First-principles data

BaAu2Bi2 [P21/m], on the lattice of BaAu2Sb2 by PBEsol (remark: without LO-TO splitting) => highest-frequency Γ mode without LO–TO splitting 151 cm-1
CoNi₂Ga [#123], -1% [001] uniaxial strain by MACE-MPA-0 (machine-learned potential) (remark: without LO-TO splitting) => highest-frequency Γ mode without LO–TO splitting 249 cm-1